formula; symmetry; method; calculated energy gap [eV]; experimental value
HP-bismuth sesquioxide; -; GW (G₀W₀@r²SCAN); 2.82; Bi2O3 (α, monoclinic, P21/c): band gap = 2.85 eV
C₂₀H₂₀AsF₆O₄S₁₂; No. 2; r²SCAN+rVV10; 0.00; -
AuIr₃Si₄Y₂; No. 115; HSE; 0.00; -
BaH₆Ni; No. 166; HSE; 3.20; -
C₄H₃₂N₂O₂₀P₄Zn; No. 2; r²SCAN+rVV10; 5.81; -
Cu₂O₂₄P₆SbTi₃; No. 146; HSE; 1.34; -
H₆Li₄Ru; No. 167; HSE; 3.86; -
Mo₆Ta₂W; No. 12; r²SCAN; 0.00; -
As₃AuSn₄; No. 160; HSE; 0.00; -
Ba2SrSbN; P4/mmm; HSE; 0.27; -
InO₄W; No. 65; GW (G₀W₀@r²SCAN); 1.62; -
K2Am3O6; C2/m; HSE; 0.12; -
Bi₂GaIn; No. 122; HSE; 0.00; -
NbRh₃Ti₄; No. 123; r²SCAN; 0.00; -
NbFe4Pt5; P4/mmm; r²SCAN; 0.00; -
calcium sulphite (CaSO₃); No. 11; HSE; 5.81; -
Sr4SnSbO; Cmcm; HSE; 0.00; -
AsOPdV; No. 129; HSE; 0.00; -
ScCuAu4Al2; R-3m; r²SCAN; 0.00; -
AuC₂Hf₄Zn; No. 187; r²SCAN; 0.00; -
CrNaO₄Ti; No. 74; HSE; 3.41; -
Ni₃O₁₂Pd₄Sr; No. 204; HSE; 0.39; -
InLa₆Sb₂Te₃; No. 12; r²SCAN+rVV10; 0.00; -
dipotassium tetrabromozincate (K₂ZnBr₄); No. 4; HSE; 5.03; -
KNa2CeCl8; P2/m; HSE; 1.82; -
PbHf(AsO4)2; C2/m; HSE; 5.32; -
Ra2GdOsO6; Fm-3m; HSE; 1.91; -
BMoNb; No. 63; r²SCAN; 0.00; -
ScZnIn2; Ama2; r²SCAN; 0.00; -
Ca₂NpRb₃S₆; No. 12; HSE; 1.91; -
At₂SnY₂; No. 166; HSE; 0.35; -
B₃H₁₂Sc; No. 226; HSE; 4.93; -